First-principles data

DFT-r2SCAN predicts that LaSc2In3 (space group P4/mmm) has an elastic stiffness constant C11 of 72.2 GPa, an elastic stiffness constant C12 of 59.0 GPa, an elastic stiffness constant C13 of 55.7 GPa, an elastic stiffness constant C33 of 88.7 GPa, an elastic stiffness constant C44 of 54.2 GPa and an elastic stiffness constant C66 of 52.3 GPa.
DFT-r2SCAN gives YSc (space group Cm) a mean net atomic charge of Y from Bader analysis of 0.24 e.
r2SCAN+U predicts that BaTmFe4O7 (space group P21) has an elastic stiffness constant C11 of 157 GPa, an elastic stiffness constant C12 of 110 GPa, an elastic stiffness constant C13 of 78.9 GPa, an elastic stiffness constant C22 of 184 GPa, an elastic stiffness constant C23 of 105 GPa and an elastic stiffness constant C33 of 172 GPa.
r2SCAN+rVV10 shifted to the HSE06 gap predicts that C10H10N2S6Zn (space group C2/c) has an index of refraction at 589 nm for light polarized 15° from the c-axis of 1.84, a n (E ∥ b, λ = 589 nm) of 2.04 and a refractive index n at 38° from [100] (λ = 589 nm) of 2.12.
DFT-HSE06 gives La6TeSe2S3 (space group C2/m) a calculated band gap with SOC of 0.00 eV.
DFT-r2SCAN gives Cu9Ti2O6(B2O5)2(BO3)2 (space group P-1) a bulk elastic modulus of 70 GPa.
r2SCAN shifted to the HSE06 gap predicts that CrBe2 (space group P63/mmc) has an ordinary refractive index at 589 nm of 4.36 and a refractive index nc at 589 nm of 6.01.
r2SCAN+rVV10 predicts that Cs4YbSn3Se9 (space group R3) has a calculated lowest direct bandgap including spin-orbit interaction of 0.08 eV.
DFT-r2SCAN gives BaAlGe (space group P63/mmc) a mean net atomic charge of Ba from Bader analysis of 1.16 e, a mean net atomic charge of Al from Bader analysis of 1.04 e and a mean net atomic charge of Ge from Bader analysis of -2.20 e.
r2SCAN+rVV10 predicts that BaAgBSe3 (space group C2/m) has a mean Ag Bader volume of 22.4 Å³, a mean Ba Bader volume of 27.5 Å³, a mean B Bader volume of 7.9 Å³ and a mean Se Bader volume of 31.5 Å³.
r2SCAN+rVV10 gives Al2P4S13 (space group P-1) an in-plane effective electron mass m*e,∥ of 2.8 mₑ, an electron density-of-states effective mass of 6.0 mₑ, an effective density of states in the conduction band at 300 K of 3.7e+20 cm^-3, an energy of the next conduction band above the lowest one of 0.00 eV, a hole effective mass of 2.8 mₑ and an effective mass of holes within the layers of 2.0 mₑ.
DFT-r2SCAN gives Ba3Yb2MoO9 (space group P-3m1) a first-neighbor distance r(Mo–O) of 1.93 Å, a first-neighbor distance r(Yb–O) of 2.12 Å and a first-neighbor distance r(Ba–O) of 2.90 Å.